{"formula": "a-As₃₈Ge₂₉Se₃₃", "xc": "r²SCAN+rVV10", "remark": "a learned potential made the glass; this method failed its lab check; its conductivities tend to be low", "AF thermal conductivity at 600 K [W/mK]": 0.193}
{"formula": "a-Hf₀.₈₁Ba₀.₁₉O₁.₈₁", "xc": "r²SCAN+rVV10", "remark": "a learned potential made the glass; this method failed its lab check; its conductivities tend to be low", "AF thermal conductivity at 600 K [W/mK]": 0.791}
{"formula": "a-In₀.₇₁Ge₀.₂₉O₁.₆₄₅", "xc": "r²SCAN+rVV10", "remark": "a learned potential made the glass; this method failed its lab check; its conductivities tend to be low", "AF thermal conductivity at 600 K [W/mK]": 0.802}
{"formula": "a-La₀.₅Nb₀.₁₉Hf₀.₁₇Bi₀.₁₄O₁.₇₇₅", "xc": "r²SCAN+rVV10", "remark": "a learned potential made the glass; this method failed its lab check; its conductivities tend to be low", "AF thermal conductivity at 100 K [W/mK]": 0.373, "AF thermal conductivity at 150 K [W/mK]": 0.496, "AF thermal conductivity at 200 K [W/mK]": 0.584, "AF thermal conductivity at 250 K [W/mK]": 0.645, "AF thermal conductivity at 400 K [W/mK]": 0.738, "AF thermal conductivity at 500 K [W/mK]": 0.766}
{"formula": "a-Sn₀.₄₈Zn₀.₃₄W₀.₁₈O₁.₈₄", "xc": "r²SCAN+rVV10", "remark": "a learned potential made the glass; this method failed its lab check; its conductivities tend to be low", "AF thermal conductivity at 100 K [W/mK]": 0.397, "AF thermal conductivity at 150 K [W/mK]": 0.519, "AF thermal conductivity at 200 K [W/mK]": 0.601, "AF thermal conductivity at 250 K [W/mK]": 0.657, "AF thermal conductivity at 400 K [W/mK]": 0.747, "AF thermal conductivity at 500 K [W/mK]": 0.775}
{"formula": "amorphous Si64Mg36 oxynitride with 29% N", "xc": "r²SCAN+rVV10", "remark": "a learned potential made the glass; this method failed its lab check; its conductivities tend to be low", "AF thermal conductivity at 100 K [W/mK]": 0.494, "AF thermal conductivity at 150 K [W/mK]": 0.741, "AF thermal conductivity at 200 K [W/mK]": 0.916, "AF thermal conductivity at 250 K [W/mK]": 1.04, "AF thermal conductivity at 400 K [W/mK]": 1.25, "AF thermal conductivity at 500 K [W/mK]": 1.33}
{"formula": "amorphous Ti76Zn17Ta7 oxide", "xc": "r²SCAN+rVV10", "remark": "a learned potential made the glass; this method failed its lab check; its conductivities tend to be low", "AF thermal conductivity at 100 K [W/mK]": 0.496, "AF thermal conductivity at 150 K [W/mK]": 0.728, "AF thermal conductivity at 200 K [W/mK]": 0.899, "AF thermal conductivity at 250 K [W/mK]": 1.02, "AF thermal conductivity at 400 K [W/mK]": 1.22, "AF thermal conductivity at 500 K [W/mK]": 1.28}
{"formula": "a-B–N–H (46 at.% B, 27 at.% N and 27 at.% H, 2.363 g/cc)", "xc": "r²SCAN+rVV10", "remark": "a learned potential made the glass; the glass is under strong stress; this method failed its lab check; its conductivities tend to be low", "AF thermal conductivity at 100 K [W/mK]": 0.417, "AF thermal conductivity at 150 K [W/mK]": 0.722, "AF thermal conductivity at 200 K [W/mK]": 1.00, "AF thermal conductivity at 250 K [W/mK]": 1.24, "AF thermal conductivity at 400 K [W/mK]": 1.74, "AF thermal conductivity at 500 K [W/mK]": 1.94}
{"formula": "a-Ge₁₈S₃₁Sb₄₅Se₆", "xc": "r²SCAN+rVV10", "remark": "a learned potential made the glass; this method failed its lab check; its conductivities tend to be low", "AF thermal conductivity at 100 K [W/mK]": 0.142, "AF thermal conductivity at 150 K [W/mK]": 0.151, "AF thermal conductivity at 200 K [W/mK]": 0.155, "AF thermal conductivity at 250 K [W/mK]": 0.157, "AF thermal conductivity at 400 K [W/mK]": 0.160, "AF thermal conductivity at 500 K [W/mK]": 0.160}
{"formula": "a-Sn₀.₆₁Ga₀.₃₂Zn₀.₀₇O₁.₇₇", "xc": "r²SCAN+rVV10", "remark": "a learned potential made the glass; this method failed its lab check; its conductivities tend to be low", "AF thermal conductivity at 600 K [W/mK]": 0.978}
{"formula": "a-Sn₀.₆₃Zn₀.₂Al₀.₁₇O₁.₇₁₅", "xc": "r²SCAN+rVV10", "remark": "a learned potential made the glass; this method failed its lab check; its conductivities tend to be low", "AF thermal conductivity at 100 K [W/mK]": 0.431, "AF thermal conductivity at 150 K [W/mK]": 0.582, "AF thermal conductivity at 200 K [W/mK]": 0.690, "AF thermal conductivity at 250 K [W/mK]": 0.766, "AF thermal conductivity at 400 K [W/mK]": 0.889, "AF thermal conductivity at 500 K [W/mK]": 0.927}
{"formula": "a-Ge₂₄S₁₄Sb₃₆Te₂₆", "xc": "r²SCAN+rVV10", "remark": "a learned potential made the glass; this method failed its lab check; its conductivities tend to be low", "AF thermal conductivity at 600 K [W/mK]": 0.160}
{"formula": "a-Zr₀.₅₄Hf₀.₃₈Ba₀.₀₈O₁.₉₂", "xc": "r²SCAN+rVV10", "remark": "a learned potential made the glass; this method failed its lab check; its conductivities tend to be low", "AF thermal conductivity at 100 K [W/mK]": 0.412, "AF thermal conductivity at 150 K [W/mK]": 0.576, "AF thermal conductivity at 200 K [W/mK]": 0.697, "AF thermal conductivity at 250 K [W/mK]": 0.783, "AF thermal conductivity at 400 K [W/mK]": 0.918, "AF thermal conductivity at 500 K [W/mK]": 0.960}
{"formula": "a-In₀.₅₇Hf₀.₂₅Al₀.₁₈O₁.₆₂₅", "xc": "r²SCAN+rVV10", "remark": "a learned potential made the glass; this method failed its lab check; its conductivities tend to be low", "AF thermal conductivity at 100 K [W/mK]": 0.397, "AF thermal conductivity at 150 K [W/mK]": 0.534, "AF thermal conductivity at 200 K [W/mK]": 0.634, "AF thermal conductivity at 250 K [W/mK]": 0.705, "AF thermal conductivity at 400 K [W/mK]": 0.817, "AF thermal conductivity at 500 K [W/mK]": 0.851}
{"formula": "a-Si₀.₈₄Mg₀.₁₆OxNy (N/(N+O) = 0.69)", "xc": "r²SCAN+rVV10", "remark": "a learned potential made the glass; this method failed its lab check; its conductivities tend to be low", "AF thermal conductivity at 600 K [W/mK]": 1.57}
{"formula": "a-Zn₀.₄₉Sn₀.₂₉Al₀.₁₂Ga₀.₁O₁.₄", "xc": "r²SCAN+rVV10", "remark": "a learned potential made the glass; this method failed its lab check; its conductivities tend to be low", "AF thermal conductivity at 100 K [W/mK]": 0.436, "AF thermal conductivity at 150 K [W/mK]": 0.574, "AF thermal conductivity at 200 K [W/mK]": 0.667, "AF thermal conductivity at 250 K [W/mK]": 0.732, "AF thermal conductivity at 400 K [W/mK]": 0.833, "AF thermal conductivity at 500 K [W/mK]": 0.863}
{"formula": "a-Si–C–N–H (45 at.% Si, 23 at.% C, 11 at.% N and 21 at.% H, 2.408 g/cc)", "xc": "r²SCAN+rVV10", "remark": "a learned potential made the glass; this method failed its lab check; its conductivities tend to be low", "AF thermal conductivity at 600 K [W/mK]": 1.08}
{"formula": "a-Zr₀.₃₆Ta₀.₃Ge₀.₂₂Te₀.₁₂O₂.₁₅", "xc": "r²SCAN+rVV10", "remark": "a learned potential made the glass; this method failed its lab check; its conductivities tend to be low", "AF thermal conductivity at 600 K [W/mK]": 0.834}
{"formula": "a-Zr₀.₇₇Al₀.₂₃O₁.₈₈₅", "xc": "r²SCAN+rVV10", "remark": "a learned potential made the glass; this method failed its lab check; its conductivities tend to be low", "AF thermal conductivity at 600 K [W/mK]": 1.25}
{"formula": "a-C₀.₄₈Si₀.₃₉N₀.₁₃ (2.506 g/cc)", "xc": "r²SCAN+rVV10", "remark": "a learned potential made the glass; this method failed its lab check; its conductivities tend to be low", "AF thermal conductivity at 100 K [W/mK]": 0.482, "AF thermal conductivity at 150 K [W/mK]": 0.753, "AF thermal conductivity at 200 K [W/mK]": 0.943, "AF thermal conductivity at 250 K [W/mK]": 1.07, "AF thermal conductivity at 400 K [W/mK]": 1.27, "AF thermal conductivity at 500 K [W/mK]": 1.32}
{"formula": "a-Ta₀.₅₂Ba₀.₁₉La₀.₁₇Ge₀.₁₂O₁.₉₈₅", "xc": "r²SCAN+rVV10", "remark": "a learned potential made the glass; this method failed its lab check; its conductivities tend to be low", "AF thermal conductivity at 600 K [W/mK]": 0.679}
{"formula": "a-Al₀.₆₇Si₀.₃₃O₁.₆₆₅", "xc": "r²SCAN+rVV10", "remark": "a learned potential made the glass; this method failed its lab check; its conductivities tend to be low", "AF thermal conductivity at 600 K [W/mK]": 1.42}
{"formula": "amorphous Hf80Y11Mg9 oxide", "xc": "r²SCAN+rVV10", "remark": "a learned potential made the glass; this method failed its lab check; its conductivities tend to be low", "AF thermal conductivity at 100 K [W/mK]": 0.412, "AF thermal conductivity at 150 K [W/mK]": 0.567, "AF thermal conductivity at 200 K [W/mK]": 0.684, "AF thermal conductivity at 250 K [W/mK]": 0.768, "AF thermal conductivity at 400 K [W/mK]": 0.903, "AF thermal conductivity at 500 K [W/mK]": 0.944}
{"formula": "a-Ti₀.₅₇Ta₀.₂₃Pb₀.₁₂Si₀.₀₈O₁.₉₉₅", "xc": "r²SCAN+rVV10", "remark": "a learned potential made the glass; this method failed its lab check; its conductivities tend to be low", "AF thermal conductivity at 600 K [W/mK]": 1.02}